Calculated properties

NbPtCu4 [F-43m], neutral platinum vacancy, 24-atom supercell, referenced to the pure elements
functional: rMS-RPBEl
remark: doubtful: it includes the strain energy of another functional's geometry
E_form: 3.7 eV